DFT results

β-silicon nitride (P6₃/m, no. 176), Ge_Si, charge -1, spin 1/2, about Cs symmetry, nucleus: N with 2 Si at 1.65 to 1.69 Å and 1 Ge at 1.92 Å, 1.92 Å from the atom with the most spin, mean of 2 alike / DFT-HSE06 (remark: this charge is never the stable one) / ¹⁴N isotropic hyperfine coupling constant 93.2 MHz / nitrogen-14 anisotropic hyperfine parameter (A∥ − a)/2 7.10 MHz / quadrupolar coupling constant CQ for nitrogen-14 -1.89 MHz / ηQ 0.25 / net unpaired spin inside the atomic Voronoi polyhedron 0.166 electrons / PAW-sphere s spin population of the atom 0.030 electrons
wurtzite GaN (P63mc), interstitial Co, charge +1, spin 1, about C3v symmetry, nucleus: N with 4 Ga at 1.94 to 2.06 Å and 1 Co at 2.13 Å, 2.13 Å from the atom with the most spin, mean of 3 alike / PBEsol on HSE06 geometries / ¹⁴N isotropic hyperfine coupling constant 6.90 MHz / nitrogen-14 anisotropic hyperfine parameter (A∥ − a)/2 1.15 MHz / quadrupolar coupling constant CQ for nitrogen-14 0.78 MHz / net unpaired spin inside the atomic Voronoi polyhedron 0.028 electrons
wurtzite AlN (P63mc), Ge on N's site, charge +2, spin 3/2, about C3v symmetry, nucleus: N with 4 Al at 1.84 to 1.91 Å, 3.17 Å from the atom with the most spin, mean of 6 alike / DD-PBE0 on HSE06 geometries / ¹⁴N isotropic hyperfine coupling constant 3.42 MHz / nitrogen-14 anisotropic hyperfine parameter (A∥ − a)/2 1.25 MHz / quadrupolar coupling constant CQ for nitrogen-14 0.26 MHz / net unpaired spin inside the atomic Voronoi polyhedron 0.068 electrons
sinoite (disilicon dinitride oxide), Hᵢ–V_O pair, charge -2, spin 1/2, about C1 symmetry, nucleus: N with 3 Si at 1.70 to 1.83 Å, 3.46 Å from the atom with the most spin / DFT-HSE06 / ¹⁴N isotropic hyperfine coupling constant 41.3 MHz / nitrogen-14 anisotropic hyperfine parameter (A∥ − a)/2 1.77 MHz / quadrupolar coupling constant CQ for nitrogen-14 -2.13 MHz / ηQ 0.23 / net unpaired spin inside the atomic Voronoi polyhedron 0.055 electrons / PAW-sphere s spin population of the atom 0.013 electrons
α-Al2O3 (R-3c), N on O's site next to a vacancy of Al, charge -3, spin 1/2, about C1 symmetry, nucleus: N with 3 Al at 1.82 to 1.89 Å, part of the defect and with the most spin / r2SCAN on HSE06 geometries (remark: in a test radical the isotropic part was over 25% off the all-electron value) / ¹⁴N isotropic hyperfine coupling constant 47.6 MHz / nitrogen-14 anisotropic hyperfine parameter (A∥ − a)/2 40.3 MHz